Computed values

## wurtzite gallium nitride, Mn(Ga)–Fᵢ center, charge +1, spin 1, about Cs symmetry, nucleus: Ga with 4 N at 1.92 to 1.97 Å, 3.22 Å from the atom with the most spin, mean of 2 alike
HSE06 results
remark: may be spin-contaminated; the isotropic part lacks core polarization
principal value of A(⁶⁹Ga) closest to zero: 35.0 MHz
gallium-69 hyperfine parameter along the principal axis of second-strongest coupling: 35.3 MHz
principal value of A(⁶⁹Ga) with the greatest magnitude: 37.0 MHz

## β-gallium oxide, Be(Ga)–Ti(Ga) center, charge +1, spin 1/2, on the Ga site with 4 O at a mean 1.84 Å and the Ga site with 6 O at a mean 2.00 Å, about Cs symmetry, nucleus: Ga with 6 O at 1.94 to 2.10 Å, 4.18 Å from the atom with the most spin, mean of 2 alike
HSE06 results
remark: the isotropic part lacks core polarization
principal value of A(⁶⁹Ga) closest to zero: -2.89 MHz
gallium-69 hyperfine parameter along the principal axis of second-strongest coupling: -3.48 MHz
principal value of A(⁶⁹Ga) with the greatest magnitude: -3.63 MHz

## zinc blende gallium arsenide (F4̄3m, cubic), Be(Ga)–V(As) center, charge +1, spin 1/2, about Cs symmetry, nucleus: Ga with 4 As at 2.45 to 2.47 Å, 4.04 Å from the atom with the most spin
HSE06 results
remark: this charge is never the stable one; the isotropic part lacks core polarization
principal value of A(⁶⁹Ga) closest to zero: 61.0 MHz
gallium-69 hyperfine parameter along the principal axis of second-strongest coupling: 62.4 MHz
principal value of A(⁶⁹Ga) with the greatest magnitude: 76.2 MHz

## 3C-gallium phosphide, Cd(Ga)–V(P) center, charge +1, spin 1/2, about Cs symmetry, nucleus: Ga with 3 P at 2.32 Å, with the most spin, mean of 2 alike
HSE06 results
remark: this charge is never the stable one; the isotropic part lacks core polarization
principal value of A(⁶⁹Ga) closest to zero: 53.5 MHz
gallium-69 hyperfine parameter along the principal axis of second-strongest coupling: 53.7 MHz
principal value of A(⁶⁹Ga) with the greatest magnitude: 154 MHz